Calculated properties

an isolated pair of neutral B and Ga atoms, lowest electronic state found, head-on collision, by centre-of-mass energy by scalar-relativistic Hartree-Fock (remark: not checked against measurements) => distance of closest approach r0 at E = 1 eV 1.594 Å, distance of closest approach r0 at E = 3 eV 1.475 Å, distance of closest approach r0 at E = 10 eV 1.267 Å, distance of closest approach r0 at E = 30 eV 1.001 Å, distance of closest approach r0 at E = 100 eV 0.721 Å, distance of closest approach r0 at E = 300 eV 0.524 Å
B19 WIr (space group Pmma), r2SCAN structure, axes b < a < c by LAK => ballistic conductance per unit area across the (111) plane 0.989 ×10¹⁵ S/m²
gas-phase dissociation InMe2I⁻ → InMe2 + I⁻ by ωB97M-V//ωB97X-D3(BJ) (remark: not checked against measurements) => energy of dissociation at 0 K 1.19 eV
polar orthorhombic (Pca21) Hf₀.₅Zr₀.₅O₂ with Ge on 6.25% of the cation sites, +2% biaxial strain relative to the polar phase's (111) plane, lowest-energy orientation for this phase, one Hf₁₅Zr₁₅Ge₂O₆₄ SQS cell by r2SCAN+rVV10 => mean Bader charge on Ge atoms 2.52 e, mean Bader charge on Hf atoms 2.73 e, mean Bader charge on Zr atoms 2.69 e, mean Bader charge on O atoms -1.35 e
CH₂C(a) → CH₂(a) + C(a) on the copper (111) surface by harmonic transition-state theory on RPBE//rev-vdW-DF2 => log10 of the forward rate coefficient in s⁻¹ at 200 °C -16.4, log10 of the forward rate coefficient in s⁻¹ at 300 °C -11.4, log10 of the forward rate coefficient in s⁻¹ at 400 °C -7.9, log10 kb (s⁻¹ per site, unit coverages) at 300 °C 10.5
the reaction CH3CH2CH2* → CH3CHCH2* + H* on Si-terminated tetragonal MoSi2(112) by r2SCAN+rVV10//rev-vdW-DF2 (remark: the same calculation in rev-vdW-DF2 missed its lab check; the barrier may be too low, as DFT didn't follow the whole path) => intrinsic activation energy of the surface step, from the adsorbed reactant 1.86 eV
decomposition step of surface-bound cyclic C(CCH₂)CHCH(O)CHCHCH to cyclic C(CCH)CHCH(O)CHCHCH plus adsorbed H on Mo(111) by RPBE//rev-vdW-DF2 => intrinsic activation energy of the surface step, from the adsorbed reactant 0.54 eV
aqueous-phase Ge–O hydrolysis of Ge(OH)₃-OSiH₃, a cluster mimicking the oxide on SiGe, with H₃O⁺ as the acid, explicit solvation by 3 further H2O, 1 mol dm⁻³ etchant, associative mechanism as an alternative to the lowest route found by ωB97M-V/C-PCM//B3LYP-D4 (remark: this method missed its lab check; probably too high, as the hydronium must stay beside the bond) => activation free energy at 25 °C (largest rise from the reactants or any earlier minimum) 66.0 kJ/mol
anatase TiO2 with 1 Hf for Ti in 8 formula units, (101) film at +2% biaxial strain, space group P1, the ideal anatase cell's axes, single domain at 0 K and fixed strain by DFT-PBEsol (remark: the same calculation in r2SCAN+rVV10 missed its lab check; the cell is polar, so this may be a frozen ferroelectric's response) => effective out-of-plane k value over ±1 MV/cm 55.1, change in out-of-plane polarization from 0 to 1 MV/cm, for the stiffer sign of the field 4.73 μC/cm2, dielectric energy storage density under 1 MV/cm perpendicular to the film for the stiffer field sign 2.32 J/cm³
Mg-doped wurtzite ZnO (50% of cations replaced), dopants in full columns along [0001], σ = 0, Zn₂₄Mg₂₄O₄₈ supercell by DFT (LDA) (remark: not checked against measurements) => c-axis longitudinal acoustic velocity with piezoelectric stiffening 7.10 km/s
wurtzite Al0.75Sc0.25N with Ca on 8.33% of the cation sites and Ti on 8.33% of the cation sites, stress-free, one quasi-random Al28Sc12Ti4Ca4N48 cell by DFT-PBEsol => κ⊥ (static, perpendicular to c, fixed strain) 10.82, κ33 (static, fixed strain) 15.34
MoF₂Cl⁻ + Cl dissociation channel of isolated MoF₂Cl₂⁻ by ωB97M-V//ωB97X-D3(BJ) (remark: not checked against measurements) => energy of dissociation at 0 K 4.27 eV
gas-phase reaction Mg(dmap)2 + H2O → Mg(OH)(dmap) + Hdmap, dmap: 1-dimethylamino-2-propoxo by transition-state theory on ωB97M-V//PBE0-D3(BJ) (remark: not checked against measurements; the saddle lies below the separated products; the reactants first form a complex; the barrier from the reactants' complex may be much higher) => log10(k_obs/s⁻¹) under pseudo-first-order conditions, 100 Pa co-reactant, 200 °C 2.5, log10(k_obs/s⁻¹) under pseudo-first-order conditions, 100 Pa co-reactant, 300 °C 3.9, log10(k_obs/s⁻¹) under pseudo-first-order conditions, 100 Pa co-reactant, 400 °C 4.8
wurtzite AlN (space group P6₃mc), C_N–B_Al pair, charge state -1 by DFT-r2SCAN (remark: such values missed their lab check) => defect-induced change in the 1s binding energy of one nitrogen atom 2.1 Å from the center of the defect (initial-state model, relative to the perfect crystal) -0.39 eV, average change in nitrogen 1s binding energy from its perfect-crystal value for 2 atoms 2.2 Å from the defect center (initial-state approximation) -0.32 eV, defect-induced change in the 1s binding energy of one nitrogen atom 3.0 Å from the center of the defect (initial-state model, relative to the perfect crystal) -0.76 eV, average change in nitrogen 1s binding energy from its perfect-crystal value for 4 atoms 3.3 Å from the defect center (initial-state approximation) -0.64 eV
*NH₃ → *NH₂ + *H on the N/Ti-terminated TiN(100) facet by optB88-vdW//rev-vdW-DF2 (remark: not checked against measurements) => ΔE_rxn (species adsorbed separately) 0.64 eV
amorphous HfO2 with 6.7 OH per nm², surface Hf atom (bonded to 6 O, and to S of the adsorbate; 3.3 Å below the adsorbate-free surface's top heavy atom) beside intact adsorbed HexSH, coverage 0.84 per nm² by PBEsol ΔSCF on r2SCAN+rVV10 geometries (remark: its lab check passed, but had no case like this; one small patch, and a learned potential made the glass; less sure for a transition metal in a compound) => binding energy offset of the hafnium 4f7/2 photoemission peak from the substrate's own peak 0.16 eV
(1̄11) face of β-ZrF₄, reaction Zr* + 4 F* + 2 HCl(g) → Zr vacancy + ZrF2Cl2(g) + 2 HF(g) at a top Zr atom (originally bonded to 6 F), in-plane supercell area: 1.80 nm2 by RPBE//r2SCAN+rVV10 (remark: r2SCAN+rVV10 missed its lab check on which materials etch) => energy of the overall reaction per atom removed 1.00 eV
4H-SiC (space group P6₃mc), point defect Sb_Si, at the 2b Wyckoff position with 4 C nearest neighbours, average distance 1.89 Å by HSE06 + a hydrogenic model with r2SCAN's band mass (remark: the host's gap may be too narrow; this method missed its lab check) => E(0/1+) - E_VBM 3.09 eV, E_CBM - E(0/1+) 0.05 eV
orthorhombic TaRh₂ (space group Pnma), geometry optimized at the r²SCAN level, axis convention b < a < c by r2SCAN with spin–orbit coupling => mean Fermi velocity vF 3.31 ×10⁵ m/s
S substituting for Mo at the coincidence interface of tetragonal MoSi₂(110) with Ti-terminated TiN(111), substituting at the most open Mo lattice site, areal density one solute per 0.71 nm², 4:9 cell matching, rotation angle 0.1°, TiN in-plane strains of 0.9% and 0.6% by DFT-r2SCAN (remark: not checked against measurements; an idealized interface, with no sites tried inside the TiN) => energy of the segregated solute minus that of the solute on a substitutional site in bulk MoSi₂ -3.52 eV
bixbyite In₂O₃ (space group Ia3̄), Fe hopping between interstitial positions, path: the lowest for long-range travel, charge +3 by DFT-HSE06 (remark: not checked against measurements) => barrier height for migration 1.13 eV, migration volume (positive if pressure raises the barrier) 5.9 Å³
vacancy-compensated Sm-doped Pca2₁ Hf₀.₅Zr₀.₅O₂, Sm on 12.5% of cation sites and vacancies on 3.12% of O sites, no applied stress, one SQS realization with cell contents Hf₁₄Zr₁₄Sm₄O₆₂ by r2SCAN+rVV10 (remark: the polar phase is strongly distorted) => effective CN of O 3.4, average bond length lav of O 2.153 Å
bare (0001) surface of α-Al₂O₃, C atom (in C2H6FSi; bonded to 3 H and Si; one of 2 alike) of reacted SiMe3F (split into C2H6FSi (on Al and O) and CH3 (on Al)), surface concentration Γ = 0.73 nm⁻² by HSE06 ΔSCF on r2SCAN+rVV10 geometries (remark: its lab check passed, but had no case like this; other products may be lower) => C 1s core ionization energy (relative to the vacuum level of the surface with no adsorbate, calibrated using one experimental peak) 289.55 eV
amorphous SiO2 between Ru(0001) electrodes with 1.1 more O per nm², Si atom (bonded to 4 O at 1.62 to 1.67 Å; 5.0 Å into the amorphous SiO2 from the electrode's outer plane) in a stack by r2SCAN ΔSCF (remark: atoms' shifts narrowly missed their lab check; one small model of the interface; the shift's zero is unsure by a few tenths of an eV; the frozen core made Si's shifts 12% too large in test molecules) => EB − ⟨EB⟩ for Si 2p (average taken in amorphous SiO₂, 3–5.5 Å from the metal) -0.20 eV
gas-phase reaction HfCpCl3 + Si(OOH)(OSiH3)3 → Hf(OOSi(OSiH3)3)CpCl2 + HCl, second reactant: a molecular model of a hydroperoxide; surface modeled: silica by transition-state theory with Eckart tunneling on PW6B95-D3(BJ)//ωB97X-D3(BJ) (remark: not checked against measurements; another of the model's groups binds in the highest saddle, which may lie too low; overstated, as the saddle lies below the reactants) => log10 rate constant (cm3 molecule-1 s-1, 100 °C, high-P limit) -15.3, log10 rate constant (cm3 molecule-1 s-1, 200 °C, high-P limit) -15.9, log10 rate constant (cm3 molecule-1 s-1, 300 °C, high-P limit) -16.2, log10 rate constant (cm3 molecule-1 s-1, 400 °C, high-P limit) -16.4
dimerized (100) surface of Si₀.₅Ge₀.₅ with (2×1) periodicity and one hydrogen atom adsorbed on each dimer atom, C atom (in C2H2F3O2; bonded to H, 2 O and C) of reacted CF3COOH (turned into C2H2F3O2 (with H from the slab, on Si)), surface concentration Γ = 0.82 nm⁻² by PBEsol ΔSCF on r2SCAN+rVV10 geometries (remark: not checked against measurements; one random arrangement of the alloy; other products may be lower) => C 1s core-level shift with respect to C bound to 2 O and another C in gaseous CF₃COOH -3.17 eV
Si vacancy near the interface of HfO2/SiO2 on Si0.75Ge0.25(001) strained to Si, d = 3.1 Å into Si₀.₇₅Ge₀.₂₅, measured from interface 1 (SiO₂ on the upper (001) face of Si₀.₇₅Ge₀.₂₅) by HISS (remark: one site in one model; shallow levels aren't counted; the defect moves or rebonds away from this site) => charge state stable throughout the band gap of Si₀.₇₅Ge₀.₂₅ -4 e
Al-terminated CsCl-type NiAl(100) roughened by a compact island of about half a monolayer of its own atoms, cell cross-section parallel to the surface: 131 Å² by LAK + Boltzmann transport (remark: the same calculation in r2SCAN missed its lab check on pure metals) => fraction of drift momentum lost in surface scattering, 1 - p (0 if specular) 0.860, slope of film resistivity versus inverse thickness per surface, thick-film limit 9.71 μΩ cm nm
monoclinic (P21/c) ZrO2 with Ge on 6.25% of the cation sites, with the dopants filling adjacent cation planes in turn, normal to the polar phase's c axis, stress-free, Zr30Ge2O64 cell by r2SCAN+rVV10 => calculated density 5.808 g/cm3, effective frequency of the polar phonons 347 cm^-1
gas-phase oxidative addition CoCp(CO) + H2O → CoHCp(OH)(CO) by ωB97M-V//ωB97X-D3(BJ) (remark: this method missed its lab check on transition metals' reaction enthalpies) => ΔHr(T = 298 K) 56.1 kJ/mol, ΔG_rxn (100 °C, 1 bar) 116.2 kJ/mol, ΔG_rxn (200 °C, 1 bar) 132.4 kJ/mol, ΔG_rxn (300 °C, 1 bar) 148.3 kJ/mol, ΔG_rxn (400 °C, 1 bar) 164.0 kJ/mol
am-InGaZnO₄, O atom (bonded to 1 In and 2 Ga; 3.31 Å from the defect) at an O vacancy (charge 0; the missing O was bonded to 2 Ga and 1 Zn; nearest metals Ga at 2.3 Å, Zn at 2.7 Å, Ga at 3.1 Å, Ga at 3.2 Å and Zn at 3.5 Å) by DFT-r2SCAN (remark: not checked against measurements; a learned potential made the glass; includes a lasting rearrangement of the glass; with the core hole its sign may differ) => initial-state O 1s binding energy relative to the average for oxygen in the defect-free film -0.35 eV, defect-induced initial-state shift in the O 1s binding energy of the same atom -0.23 eV
amorphous Nb2O5, reaction Nb-O + H2O → Nb-OH + H-O of one molecule with one Nb-O bond, at one 2.05 Å bond picked as typical, with the attacked Nb bonded to 7 O, and the leaving O to 2 Nb at an angle of 110° to the bond by transition-state theory on r2SCAN+rVV10 (remark: not checked against measurements; a learned potential made the glass; other bonds change too; may be several orders of magnitude too high; the search is unsure in glasses with a metal; the attacked bond doesn't fully break; no tunnelling or back reaction) => log10 of the reaction rate per bond in s⁻¹ at 25 °C, in equilibrium with the gas at 1 bar -11.7